Computed values

crystal  system  theory  remark  log10 of the uptake rate on bare Si over that on dried SiO2 (400 °C)
bare Si(100), with buckled dimers (p(2×2)) versus dried amorphous SiO2, with strained, exposed Si and 1.4 free OH per nm²  initial uptake of Si2H6 with no inhibitor, precursor at 10 Pa  transition-state theory on HSE06-D3(BJ)//r²SCAN+rVV10 (no better than guessing on published processes)  r2SCAN+rVV10 missed its lab check on sticking probabilities; first steps on ideal surfaces, not a film's selectivity; one patch of a glass that a learned potential made; the slab has a lower form; this approach missed its lab check on selectivity; uptake on dried SiO2 may be too low  4.0